Simulation summary

Crystal	Space group	Case	Method	Result
GeSi5N8	Pm, monoclinic	under biaxial strain of -2% in the (010) plane	rev-vdW-DF2	average electron effective mass 0.50 m_e
SiGe5N8	Cc, monoclinic	under biaxial strain of -2.4% in the (001) plane	PBEsol	calculated electronic band gap 3.10 eV